{"formula": "Al", "sg": "Fm-3m", "case": "interstitial oxygen atom, H2O/H2 atmosphere at 1 bar per gas, in the absence of compound formation", "xc": "DFT-r2SCAN", "remark": "this method missed its lab check on heats of solution; beyond the dilute limit, so only a formal value", "log10 of the equilibrium concentration of dissolved O in atoms per host atom at 100 °C": 15.0, "log10 of the equilibrium concentration of dissolved O in atoms per host atom at 400 °C": 7.5, "log10 of the equilibrium concentration of dissolved O in atoms per host atom at 800 °C": 4.2}
{"formula": "CaSn", "sg": "Cmcm", "case": "r2SCAN-optimized geometry with lattice parameters c < a < b", "xc": "r²SCAN + Boltzmann transport with a constant relaxation time", "remark": "this method missed its lab check on Hall coefficients for a constant mean free path; a component's sign depends on the scattering that is assumed", "weak-field ordinary Hall coefficient at 295 K with the magnetic field along the a axis [×10⁻¹⁰ m³/C]": -8.75, "ordinary R_H (B ∥ b, B → 0, 295 K) [×10⁻¹⁰ m³/C]": 7.46, "low-field ordinary Hall coefficient R_H at 295 K for B ∥ c [×10⁻¹⁰ m³/C]": 0.856, "ordinary R_H at 295 K (low-field limit, directional average, negative if electron-like) [×10⁻¹⁰ m³/C]": -0.142}
{"formula": "Si2N2O", "sg": "Cmc21", "case": "carbon-vacancy pair (C_N–V_O), charge +2, spin 1/2, about C1 symmetry, nucleus: Si with 1 O at 1.62 Å, 2 N at 1.72 Å and 1 C at 1.81 Å, 1.81 Å from the atom with the most spin", "xc": "PBEsol on HSE06 geometries", "site spin magnetisation (Voronoi-cell integration) [electrons]": 0.014}
{"formula": "Ru(0001), with a quarter layer of O in hcp hollows (2×2)", "case": "O atom (bonded to C and Si, and to Ru of the surface; one of 2 alike) of intact adsorbed Si(OEt)4, coverage 0.99 per nm²", "xc": "RPBE ΔSCF on r²SCAN+rVV10 geometries", "remark": "its lab check passed, but had no case like this", "Fermi-referenced O 1s XPS binding energy calibrated to a single measured peak [eV]": 532.38}